DFT results

When a substitutional cadmium impurity at the silver site in Ag3CrSe4 (space group P-43m) (1 in 12) is calculated with PBEsol+DMFT, the largest lasting moment of a d shell in the paramagnet is 2.199 μB and the largest instantaneous moment of a d shell is 2.723 μB. We ran PBEsol+DMFT on a slab model of the (11-20) surface of CuRu (about 8 Å thick, with Ir for the outermost Ru) and found that its largest lasting moment of a d shell in the paramagnet is 0.361 μB and its largest instantaneous moment of a d shell is 1.594 μB. We ran PBEsol+DMFT on the (110) surface plane of Al2FeSc (space group P4/mmm) (6.2 Å film) and found that its largest lasting moment of a d shell in the paramagnet is 1.774 μB and its largest instantaneous moment of a d shell is 2.240 μB. We ran PBEsol+DMFT on the (100) surface of WMo2O6 (space group P42/mnm) (4.9 Å film) and found that its largest lasting moment of a d shell in the paramagnet is 0.402 μB, its largest instantaneous moment of a d shell is 1.672 μB and its mass enhancement of the quasiparticles is 1.406.